At the r²SCAN+U level, CrTiIrO6 (No. 102) shows an average Bader volume of Cr of 7.4 Å^3, an average Bader volume of Ti of 6.8 Å^3, an average Bader volume of Ir of 11.4 Å^3 and an average Bader volume of O of 11.3 Å^3.
At the r2SCAN meta-GGA level, TiVWIr (No. 216) shows an average Bader volume of Ti of 8.8 Å^3, an average Bader volume of V of 9.6 Å^3, an average Bader volume of W of 18.2 Å^3 and an average Bader volume of Ir of 21.5 Å^3.
At the r2SCAN meta-GGA level, HfPdCuSi2 (No. 119) shows an average Bader volume of Hf of 14.3 Å^3, an average Bader volume of Pd of 17.6 Å^3, an average Bader volume of Cu of 12.0 Å^3 and an average Bader volume of Si of 15.0 Å^3.
According to r2SCAN meta-GGA, NaLiNH (No. 62) has an average Bader volume of Na of 10.1 Å^3, an average Bader volume of Li of 3.5 Å^3, an average Bader volume of N of 26.9 Å^3 and an average Bader volume of H of 4.9 Å^3.
According to r²SCAN+rVV10, C2H8CaO6P2 (No. 15) has an average Bader volume of Ca of 12.0 Å^3, an average Bader volume of H of 5.3 Å^3, an average Bader volume of C of 12.6 Å^3, an average Bader volume of P of 3.4 Å^3 and an average Bader volume of O of 16.7 Å^3.
At the r2SCAN meta-GGA level, Ba5(BO3)3Cl (No. 20) shows an average Bader volume of Ba of 24.5 Å^3, an average Bader volume of B of 1.8 Å^3, an average Bader volume of O of 16.7 Å^3 and an average Bader volume of Cl of 30.5 Å^3.
According to r2SCAN meta-GGA, Y6Ni2Ir (No. 71) has an average Bader volume of Y of 20.3 Å^3, an average Bader volume of Ni of 25.5 Å^3 and an average Bader volume of Ir of 40.4 Å^3.
At the r2SCAN meta-GGA level, ScRu2Al (No. 44) shows an average Bader volume of Sc of 9.7 Å^3, an average Bader volume of Ru of 21.1 Å^3 and an average Bader volume of Al of 8.0 Å^3.
According to r2SCAN meta-GGA, CaCd4O5 (I4/m) has an average Bader volume of Ca of 11.1 Å^3, an average Bader volume of Cd of 14.1 Å^3 and an average Bader volume of O of 12.8 Å^3.
At the r2SCAN meta-GGA level, Zn2NI (Pnma) shows an average Bader volume of Zn of 13.6 Å^3, an average Bader volume of N of 14.0 Å^3 and an average Bader volume of I of 38.1 Å^3.
According to r²SCAN+U, CsNa2CeI6 (No. 146) has an average Bader volume of Cs of 42.0 Å^3, an average Bader volume of Na of 10.8 Å^3, an average Bader volume of Ce of 23.1 Å^3 and an average Bader volume of I of 58.8 Å^3.
At the r²SCAN+rVV10 level, Fr2RbBr3 (P-3m1) shows an average Bader volume of Fr of 46.0 Å^3, an average Bader volume of Rb of 30.3 Å^3 and an average Bader volume of Br of 48.6 Å^3.